Computed values

bare cubic TaN(100), distorted, F atom (bonded to Ta of the surface; one of 2 alike) of reacted F2 (split into 2 × F (on Ta)), coverage 0.65 per nm²; r²SCAN+rVV10 (remark: the thin slab distorts; the surface is metastable, as it has a lower form; other products may be lower); r(F_ads–Ta_surf) 1.90 Å; height z (z = 0 at the top heavy atom of the adsorbate-free surface) 1.4 Å